First-principles data

monoclinic Ag2In2GeO6 (space group C2/m, monoclinic), neutral indium vacancy, 33-atom simulation cell; DFT (LDA); computed widest band gap in the vicinity of the Fermi level 0.978 eV; computed energy separation between the highest filled and lowest empty states 0.000 eV
monoclinic In3AlGa2N5As (space group Cm, monoclinic); WC; computed band gap 0.00 eV